Computed values

TiPdGe (P-62m, no. 189), ε_biax = -1.5% in the (0001) plane; PW91; theoretical VBM–CBM gap: 0.00 eV
Pb2CdCl6 (I4/mmm, no. 139); PET-OMAD-S (machine-learned potential); formation enthalpy: -0.98 eV atom⁻¹